DFT results

- Cs4HgP2 (R-3m): GAM energy of formation -0.15 eV per atom